Calculated properties

DFT-PBEsol gives a neutral vacant silicon site in a sheet of SiTe2 (calculated in a cell of 24 atoms) (remark: doubtful: it relaxed to a cell whose proportions differ from the given one's by over 8%) a valence band maximum below the vacuum level of 4.75 eV.
DFT-r2SCAN gives the (100) surface of PdAg3 in Pmmn (4.7 Å film) a work function of 4.71 eV.
r²SCAN+rVV10 gives a 2D sheet of MnAs2F12 in P-1 (1-layer) an avg. NN distance r_NN of 1.764 Å, a height difference Δz between the highest and lowest atoms of 6.950 Å, a lattice constant a of 4.866 Å and a unit-cell parameter b of 5.298 Å.
DFT-r2SCAN gives the iridium nickel oxide IrNiO4 in I4_1md a net magnetization of 0.17 Bohr magnetons per atom.